First-principles data

## Hf3Se [Cmcm]
r2SCAN+SOC results
near-Fermi-level density of states (DOS, window half-width ≈ 0.2 eV): 0.576 states/eV per atom

## NbTi [I4/mmm], neutral Nb vacancy defect (site 2 of 2), 32 atoms per supercell
r2SCAN results
average displacement of first-nearest-neighbor atoms away from the defect site: -0.190 Å
maximum host-atom displacement: 0.316 Å

## ThSrBr6, I substituting for Br (next to 2 Th) in a sheet, 1 of 24 replaced
r2SCAN results
remark: doubtful
conduction band minimum below the vacuum level: 4.1 eV

## LuCsTe2 (11-20) surface [R-3m], thickness t = 6.6 Å
HSE06 results
avg. NN distance rNN: 3.162 Å
z_max − z_min of the slab's atomic positions: 5.677 Å
shortest nearest-neighbor distance: 2.870 Å

## Sc3Mg5 [I4/mmm]
PBEsol results
lowest zone-centre optic mode frequency (negative when imaginary): 125.0 1/cm

## CdHg4Se2Te3 [F222], Sb substituting for Te (next to 4 Hg), 1 in 9
PBEsol results
calculated ε(lowest unoccupied) − ε(highest occupied): 0.000 eV

## Cu2SrB2O6 [I4/mcm], Al substituting for B, 1 of 8 replaced
PBEsol results
remark: not the ground state; doubtful: two programs disagree under PBEsol
calculated ε(lowest unoccupied) − ε(highest occupied): 0.149 eV

## AlRhRuTi [F-43m]
PBEsol results
near-Fermi-level density of states (DOS, window half-width ≈ 0.4 eV): 0.145 states/eV per atom

## Yb2Sb4O8BrCl [I4/mmm]
HSE06 results
near-Fermi-level density of states (DOS, window half-width ≈ 0.4 eV): 0.230 states/eV per atom

## Zn4Cd4Se7Te [P3m1], neutral Se vacancy defect (site 6 of 7), 48 atoms per supercell, pure elements as reference
MACE-MPA-0 (machine-learned potential) results
E_f: 3.3 eV

## Y2SbTe [P4/mmm], (110) surface, 18.3 Å film
r2SCAN+SOC results
remark: doubtful
work function: 3.2 eV

## InSiTe3 [P-31m], Er substituting for In, 1 of 6 replaced
rVV10 results
remark: doubtful: the run may have ended in a false, metastable or unconverged electronic or spin state
substitution energy E_sub: -2.6 eV